At the r²SCAN+D3(BJ) level, BiIn3S2Te4 [R3m] shows a lowest Γ-point phonon frequency excluding acoustic modes (imaginary reported as negative) of -51.52 cm⁻¹.

At the PET-OMat-S (machine-learned potential) level, HfMoGa [I4mm] shows a lowest Γ-point phonon frequency excluding acoustic modes (imaginary reported as negative) of 152.0 cm⁻¹.

According to GGA-PBEsol, FeBiTe [P21/c] (remark: doubtful: the cells may differ in a second way, such as a distortion that only some of them made, so their differences needn't come from the stated change) has a lowest Γ-point phonon frequency excluding acoustic modes (imaginary reported as negative) of 64.06 cm⁻¹.

At the PET-OMat-S (machine-learned potential) level, RuZn2Al6 [P-62m] shows a lowest Γ-point phonon frequency excluding acoustic modes (imaginary reported as negative) of 69.80 cm⁻¹.

At the GGA-PBEsol level, CdZn2Se3 [P3m1] (at 4.5 GPa) shows a lowest Γ-point phonon frequency excluding acoustic modes (imaginary reported as negative) of 28.98 cm⁻¹.

According to GGA-PBEsol, Sc3Ti3Ru2Al4 [I4/mmm] (+2.25% shear, axes [100] and [001]) has a lowest Γ-point phonon frequency excluding acoustic modes (imaginary reported as negative) of 125.3 cm⁻¹.

According to PET-OMat-S (machine-learned potential), SrSnWO6 [P312] has a lowest Γ-point phonon frequency excluding acoustic modes (imaginary reported as negative) of 92.15 cm⁻¹.

According to HSE, B2PAs [P-4m2] has a lowest Γ-point phonon frequency excluding acoustic modes (imaginary reported as negative) of 261.6 cm⁻¹.

According to GGA-PBEsol, Hf2Pd3Ag [P4mm] (+0.5% uniaxial strain along [001]) has a lowest Γ-point phonon frequency excluding acoustic modes (imaginary reported as negative) of 79.23 cm⁻¹.

At the GGA-PBEsol level, NbZnCu4 [F-43m] shows a lowest Γ-point phonon frequency excluding acoustic modes (imaginary reported as negative) of 75.08 cm⁻¹, an EPC constant λ of 0.389 and an electron mean free path at room temperature of 3.443 nm.

According to GGA-PBEsol, Hg2SnSiAs4 [I-4] (+2% (001) biaxial strain) has a lowest Γ-point phonon frequency excluding acoustic modes (imaginary reported as negative) of 23.26 cm⁻¹.

At the GGA-PBEsol level, RbZnSb [P63/mmc] shows a lowest Γ-point phonon frequency excluding acoustic modes (imaginary reported as negative) of 36.38 cm⁻¹, a mean κ_lat (T = 300 K) of 2.480 W/m·K, a phonon thermal conductivity perpendicular to the c-axis at room temperature of 3.199 W/m·K, a c-axis phonon thermal conductivity κ_ph at room temperature of 1.042 W/m·K and an isotropic average of the lattice thermal conductivity tensor at room temperature in the absence of isotopic disorder of 2.533 W/m·K.

At the r²SCAN+D3(BJ)-ATM level, RbHS [P21/m] shows a lowest Γ-point phonon frequency excluding acoustic modes (imaginary reported as negative) of 35.18 cm⁻¹, an average high-frequency dielectric constant of 2.685 and a n_avg (long-wavelength limit, mean over directions) of 1.639.

At the r²SCAN level, TaMnRh2 [P4/mmm] (remark: doubtful: it relaxed to a cell whose proportions differ from the given one's by over 8%) shows a lowest Γ-point phonon frequency excluding acoustic modes (imaginary reported as negative) of 103.7 cm⁻¹.

According to HISS, Ca2InGaP2 [P4mm] (pressure: 3 GPa) has a lowest Γ-point phonon frequency excluding acoustic modes (imaginary reported as negative) of 62.37 cm⁻¹.

At the HISS level, YSc2Al6 [P6/mmm] shows a lowest Γ-point phonon frequency excluding acoustic modes (imaginary reported as negative) of 152.5 cm⁻¹.

At the LDA level, Cs2SnCl2I2 [I4/mmm] shows a lowest Γ-point phonon frequency excluding acoustic modes (imaginary reported as negative) of 26.65 cm⁻¹.

At the r²SCAN level, Ti3Zn2Cd [Cmmm] shows a lowest Γ-point phonon frequency excluding acoustic modes (imaginary reported as negative) of 122.8 cm⁻¹.

At the SevenNet-0 (machine-learned potential) level, AlLaSn [I4/mmm] shows a lowest Γ-point phonon frequency excluding acoustic modes (imaginary reported as negative) of 56.55 cm⁻¹.

At the r²SCAN level, CsIn2 [Imma] shows a lowest Γ-point phonon frequency excluding acoustic modes (imaginary reported as negative) of 31.55 cm⁻¹.

According to HSE, ScCuPtSn [F-43m] has a lowest Γ-point phonon frequency excluding acoustic modes (imaginary reported as negative) of 84.36 cm⁻¹.

At the GGA-PBEsol level, BaPdAs2 [Cmcm] (on the lattice of BaPdSb2) shows a lowest Γ-point phonon frequency excluding acoustic modes (imaginary reported as negative) of -89.75 cm⁻¹.

At the LDA level, HgGa2Se4 [P-42m] shows a lowest Γ-point phonon frequency excluding acoustic modes (imaginary reported as negative) of 44.29 cm⁻¹.

According to PET-OMat-S (machine-learned potential), MgCdHg4Te6 [P3m1] (+1.5% (0001) biaxial strain) has a lowest Γ-point phonon frequency excluding acoustic modes (imaginary reported as negative) of 16.10 cm⁻¹.